AuCaSr₂N in P4/mmm by r²SCAN+rVV10 => Bader partial charge averaged over Sr sites 1.32 e, Bader partial charge averaged over Ca sites 1.33 e, Bader partial charge averaged over Au sites -1.93 e, Bader partial charge averaged over N sites -2.04 e
Y₂Se₂S in Cmcm by r2SCAN => K0 74 GPa
TaScB₄ in P6/mmm by r2SCAN => 3d-projected local density of states at the Fermi level per eV per scandium atom 0.22, 5d-projected local density of states at the Fermi level per eV per tantalum atom 0.35, 2p-projected local density of states at the Fermi level per eV per boron atom 0.052
Al in P6̄2m by r2SCAN => K0 86 GPa [observed: Al (Fm-3m): bulk modulus = 75 GPa (adiabatic)]
RuInBiO₆ in P3̄1c by r2SCAN => size of the spin moment per ruthenium atom with spin-orbit interaction included 1.32 Bohr magnetons, net spin magnetisation including spin-orbit coupling 2.12 μB per formula unit
Ir₆CrV in P6̄m2 by r2SCAN => number of 3d electrons per vanadium atom in filled states 3.9, V 3d-band center vs. EF (occupied states) -2.62 eV, number of 3d electrons per chromium atom in filled states 5.1, Cr 3d-band center vs. EF (occupied states) -2.61 eV, number of 5d electrons per iridium atom in filled states 7.8, Ir 5d-band center vs. EF (occupied states) -3.95 eV
SnInPd₅ in P4/mmm by r2SCAN => worst-axis resistivity scaling figure of merit ρ0 × λ 16.8 ×10⁻¹⁶ Ω m²
CeTlP₂Se₆ in P2₁/c by r²SCAN+rVV10 => magnetization 0.044 T